Simulation summary

1. gaseous Hf(NMe2)3(NSi2H6), name: tris(dimethylamido)(disilylamido)hafnium: binary-encounter-Bethe (BEB) theory on Hartree-Fock orbitals with an ωB97M-V threshold (remark: not checked against measurements) rate coefficient for ionization by electron impact (Maxwell–Boltzmann distribution, k_BT_e = 2 eV) 1e-15 m³/s, rate coefficient for ionization by electron impact (Maxwell–Boltzmann distribution, k_BT_e = 3 eV) 7.5e-15 m³/s, rate coefficient for ionization by electron impact (Maxwell–Boltzmann distribution, k_BT_e = 5 eV) 4.7e-14 m³/s, rate coefficient for ionization by electron impact (Maxwell–Boltzmann distribution, k_BT_e = 10 eV) 2.5e-13 m³/s
2. Y2O3(111) (bixbyite phase, hydroxylated, 3.1 μ-OH/nm²) + 2.1 adsorbed HCl/nm², removal of one surface atom as H2O(g), 1.94 nm² cell: HSE06//r2SCAN+rVV10 (remark: not checked against measurements; a rebuilt layer, which a real surface needn't reach; an upper bound) lowest removal energy found among the sites, with any ligands supplied by the surface 1.86 eV